First-principles data

Task: estimate the r2SCAN+U result for NiMnTeO6 (space group P42nm, tetragonal).
Answer: average Ni vibrational frequency ωav 248 1/cm, average Mn vibrational frequency ωav 333 1/cm, average Te vibrational frequency ωav 251 1/cm and average O vibrational frequency ωav 478 1/cm

Q: What does DFT-r2SCAN give for NiCu3 (space group Pm-3m, cubic)?
A: The average Ni vibrational frequency ωav is 192 1/cm and the average Cu vibrational frequency ωav is 182 1/cm.

Q: What does DFT-r2SCAN give for ZnSn2F6 (space group P21/c, monoclinic)?
A: The average Zn vibrational frequency ωav is 188 1/cm, the average Sn vibrational frequency ωav is 114 1/cm and the average F vibrational frequency ωav is 261 1/cm.

Q: What does DFT-r2SCAN give for Tl2B12H12 (space group Fm-3)?
A: The average Tl vibrational frequency ωav is 36 1/cm, the average B vibrational frequency ωav is 716 1/cm and the average H vibrational frequency ωav is 1360 1/cm.

Q: What does r2SCAN+rVV10 give for KSnSb (space group P63mc, hexagonal)?
A: The average K vibrational frequency ωav is 103 1/cm, the average Sn vibrational frequency ωav is 105 1/cm and the average Sb vibrational frequency ωav is 106 1/cm.

Q: What does DFT-r2SCAN give for orthorhombic ZnSiN2?
A: The average Zn vibrational frequency ωav is 190 1/cm, the average Si vibrational frequency ωav is 530 1/cm and the average N vibrational frequency ωav is 641 1/cm.

Q: What does DFT-r2SCAN give for Y2Mo3O12 (space group Pba2, orthorhombic)?
A: The average Y vibrational frequency ωav is 180 1/cm, the average Mo vibrational frequency ωav is 303 1/cm and the average O vibrational frequency ωav is 428 1/cm.

Q: What does r2SCAN+rVV10 give for Cu2MnSnTe4 (space group I-42m, tetragonal)?
A: The average Cu vibrational frequency ωav is 125 1/cm, the average Mn vibrational frequency ωav is 155 1/cm, the average Sn vibrational frequency ωav is 127 1/cm and the average Te vibrational frequency ωav is 111 1/cm.